DFT results

Rb₂LuSbTe₄ [P2/m, #10] by PET-MAD-S 1.6 (machine-learned potential) -> shear modulus (Hill average) 18.02 GPa, Young's modulus (Hill average) 44.64 GPa, Poisson's ratio (Hill average) 0.238, longitudinal speed of sound in a polycrystal 3.087 km/s, transverse speed of sound in a polycrystal 1.809 km/s, elastic Debye temperature 179.4 K